First-principles data

## tetragonal EuIn₂Ir₄Ge₄ (I4̄2m)
PBE+U results
formation energy from the elements: -0.47 eV per atom

## AlGaPAs (Fmm2)
PBEsol results
formation energy from the elements: -0.42 eV per atom

## orthorhombic ordered YMg₁.₅Cd₂.₅ (Amm2)
PET-MAD-S 1.6 (machine-learned potential) results
formation energy from the elements: -0.13 eV per atom

## rhombohedral GeSiCSn (R3m)
LAK results
remark: doubtful: it includes the strain energy of another functional's geometry
formation energy from the elements: 0.39 eV per atom